Ni2RuPdGe2Si2 in Pm, (1+1) SL; PBE; average distance d_avg from Ru to the 5 nearest atoms: 2.468 angstrom; average distance d_avg from Pd to the 5 nearest atoms: 2.526 angstrom